According to GGA-PBEsol, trigonal C4HfSiZr2 (P3m1) (-1.5% isotropic strain within the (11-20) plane) has a minimum optical phonon frequency ω_min at the Γ point (imaginary modes negative) of 38.65 cm⁻¹. At the rVV10 level, trigonal AgF6GaSn (P3) shows a K0 of 29 GPa.